V/o-Hf<sub>0.5</sub>Zr<sub>0.5</sub>O<sub>2</sub>/V stack in short circuit ((001)-oriented Pca2_1 film, (110)-oriented metal), 8 cation planes thick, ordered alloy, bcc V strained to fit the film, abrupt single-domain model, polarization counted from cubic fluorite
functional: r2SCAN+rVV10
remark: not checked against measurements
lower principal value of the electrode's lattice-mismatch strain when fitted to the film (positive if stretched): 1.7 %
electrode ε<sub>1</sub> (higher principal value, matched to film, tensile +): 3.5 %